Simulation summary

* monoclinic C₆H₆O₅S (space group P2₁/c): r2SCAN+rVV10 mh* (∥ b) 4.2 m₀, effective mass of holes at 10° to the c-axis 4.9 m₀, valence-band hole effective mass at an angle of 10° to the reciprocal axis a* 14 m₀
* hexagonal AlYCO (space group P6₃mc): r²SCAN hole effective mass in the ab plane 0.71 m₀, hole eff. mass (c direction) 3.4 m₀
* C3H4AgN3 (space group Pna21): r2SCAN+rVV10 hole effective mass along the a axis 2.4 m₀, mh* (∥ b) 5.4 m₀, hole eff. mass (c direction) 32 m₀
* marcasite-type FeP₂ (space group Pnnm): r²SCAN mh* (∥ b) 1.9 m₀, hole effective mass along the a axis 2.0 m₀, hole eff. mass (c direction) 2.9 m₀
* orthorhombic ThCaBr₆ (space group Pmma): r2SCAN+rVV10 hole effective mass along the a axis 0.64 m₀, mh* (∥ b) 2.4 m₀, hole eff. mass (c direction) 46 m₀
* triclinic C₁₄H₁₀S₅ (space group P-1): r2SCAN+rVV10 valence-band hole effective mass at an angle of 19° to the reciprocal axis a* 1.1 m₀, hole effective mass mh* at 12° to the [111] axis 3.5 m₀, hole effective mass mh* at 15° to the [11−1] axis 5.8 m₀
* sanguite (CuKCl₃) (space group P2₁/c): r2SCAN+rVV10 hole effective mass at 6° from the c* axis 4.7 m₀, mh* (∥ b) 23 m₀
* monoclinic CoAg₂CaF₆ (space group P2₁/c): r2SCAN+U hole band mass in a direction inclined at 8° to [100] 30 m₀
* hexagonal Ca₁₀Si₃O₂₄S₃F₂ (space group P-6): r²SCAN hole eff. mass (c direction) 5.8 m₀
* monoclinic FeP₅O₁₅ (space group P2₁/m): r2SCAN+U+rVV10 mh* (∥ b) 3.4 m₀, hole band mass in a direction inclined at 2° to [100] 4.1 m₀, hole effective mass at 2° from the c* axis 37 m₀
* monoclinic CoLi₂Na₂TeO₆ (space group C2): r2SCAN+U hole effective mass along the a axis 3.8 m₀, mh* (∥ b) 4.5 m₀
* Hg3AsSe4Br (space group P63mc): r2SCAN+rVV10 hole effective mass in the ab plane 6.9 m₀, hole eff. mass (c direction) 0.66 m₀
* trigonal RhCaLiF₆ (space group P-31c): r²SCAN hole eff. mass (c direction) 34 m₀
* MnVCl6 (space group P1): r2SCAN+U+rVV10 hole effective mass mh* at 6° to the [1−1−1] axis 3.3 m₀, hole effective mass mh* at 16° to the [101] axis 12 m₀, hole effective mass mh* at 12° to the [11−1] axis 16 m₀
* monoclinic MnCoLa₂O₆ (space group C2/m): r2SCAN+U effective mass of holes at 4° to the c-axis 0.43 m₀, mh* (∥ b) 0.50 m₀, valence-band hole effective mass at an angle of 4° to the reciprocal axis a* 9.7 m₀
* monoclinic Sb₃AsSe₆ (space group P2₁/m): r2SCAN+rVV10 mh* (∥ b) 0.26 m₀, hole band mass in a direction inclined at 4° to [100] 0.52 m₀, hole effective mass at 4° from the c* axis 3.0 m₀
* monoclinic Hg₅CsCl₁₁ (space group C2/m): r2SCAN+rVV10 mh* (∥ b) 2.3 m₀, hole band mass in a direction inclined at 4° to [100] 4.4 m₀, hole effective mass at 4° from the c* axis 13 m₀
* SnGe3S4 (space group Pm): r2SCAN+rVV10 hole effective mass mh* at 3° to the [10−1] axis 2.5 m₀, hole mass transverse to that direction 0.68 m₀
* hexagonal Ga₂Se₃ (space group P6₁22): r2SCAN+rVV10 hole effective mass in the ab plane 2.1 m₀, hole eff. mass (c direction) 0.46 m₀
* CoPSe (space group Pbca): r²SCAN mh* (∥ b) 0.39 m₀, hole eff. mass (c direction) 0.86 m₀, hole effective mass along the a axis 1.1 m₀
* monoclinic ZnTeI (space group C2/m): r2SCAN+rVV10 mh* (∥ b) 0.21 m₀, hole effective mass mh* at 14° to the [101] axis 1.2 m₀, hole effective mass mh* at 15° to the [10−1] axis 3.3 m₀
* monoclinic MnCa₂NaCl₈ (space group P2/m): r2SCAN+U+rVV10 hole eff. mass (c direction) 9.2 m₀, hole effective mass along the a axis 23 m₀
* trigonal FeMnCsCl₆ (space group P312): r2SCAN+U+rVV10 hole effective mass in the ab plane 7.6 m₀, hole eff. mass (c direction) 19 m₀
* Sr2RuO5 (space group Pnma): r²SCAN hole effective mass along the a axis 4.8 m₀, hole eff. mass (c direction) 7.4 m₀, mh* (∥ b) 37 m₀